DFT results

r²SCAN gives the (130) face of Pt$_{4}$InSn (space group Pmc2$_{1}$) an E$_{vac}$ − E$_{F}$ of 4.9 eV. r2SCAN+rVV10 gives SnO(001)/Si(100) a shortest interatomic distance across the interface of 2.57 angstrom and a potential step due to the interface dipole of -0.866 eV. a dielectric-dependent hybrid + spin-orbit coupling predicts that BiLuO3/LaYO3 on LaYO3(001) (remark: this method failed a lab check: barrier for electrons) has an electron barrier from BiLuO$_{3}$ into LaYO$_{3}$ of 2.47 eV. r2SCAN+rVV10 gives Cu$_{3}$Sn(100)/Li$_{3}$Sb(111) a shortest interatomic distance across the interface of 2.40 angstrom and a potential step due to the interface dipole of 1.55 eV.